low-density amorphous structure of InGaZnO4 at 5.24 grams per cubic centimetre, O atom (bonded to 1 In, 1 Ga and 1 Zn; 3.86 Å from the defect) at interstitial H (charge -1; as a hydroxyl; nearest metals Ga at 2.5 Å, In at 2.6 Å, In at 2.8 Å, In at 2.8 Å and In at 3.1 Å)
functional: r2SCAN meta-GGA
remark: not checked against measurements; a learned potential made the glass; metals trap two of the electrons, and in HSE06 such forms are almost never as stable as charge +1; without the cell's charged background, about 0.2 eV higher per unit of positive charge; with the core hole its sign may differ
initial-state chemical shift of the O 1s binding energy from its mean in the defect-free film: -0.64 eV
initial-state oxygen 1s core-electron binding energy minus that of the same atom without the defect: 0.10 eV